Computed values

* CaIrO3-type magnesium metagermanate(021) slab, terminated by a half-occupied layer of Ge over O: r2SCAN meta-GGA specific surface energy 1.34 J m⁻²